Calculated properties

* a-Ga-Zn-O (cation ratio Ga:Zn = 5:1), Ga atom (bonded to 4 O; 3.95 Å from the defect) at an O vacancy (charge 0; the missing O was bonded to 3 Ga; nearest metals Ga at 1.5 Å, Ga at 1.5 Å, Ga at 2.0 Å, Ga at 3.2 Å and Zn at 3.3 Å): LAK on r2SCAN geometries (remark: such values missed their lab check; a learned potential made the glass) ⁷¹Ga quadrupole coupling constant (C_Q) -22.2 MHz
* a-In-Ga-O (cation ratio In:Ga = 2:1), Ga atom (bonded to 5 O at 1.86 to 2.06 Å), quenched, defect-free, sample ID 5: DFT-r2SCAN (remark: such values missed their lab check; a learned potential made the glass) ⁷¹Ga quadrupole coupling constant (C_Q) 12.9 MHz, EFG tensor asymmetry 0.74
* a-Ga-Zn-O (cation ratio Ga:Zn = 2:1), Ga atom (bonded to 4 O; 3.26 Å from the defect) at interstitial H (charge -1; as H on metal; nearest metals Ga at 1.6 Å, Zn at 1.8 Å, Ga at 2.9 Å, Ga at 3.2 Å and Zn at 3.2 Å): HSE06 on r2SCAN geometries (remark: such values missed their lab check; a learned potential made the glass; usually not the lowest form at this charge) ⁷¹Ga quadrupole coupling constant (C_Q) 10.2 MHz
* InGaZnO4 quenched into the amorphous state at 3 K ps⁻¹, Ga atom (bonded to 4 O at 1.81 to 1.88 Å) (the 2nd highest in coupling of 3 such), quenched, defect-free, sample ID 6: HSE06 on r2SCAN geometries (remark: such values missed their lab check; a learned potential made the glass) ⁷¹Ga quadrupole coupling constant (C_Q) -12.2 MHz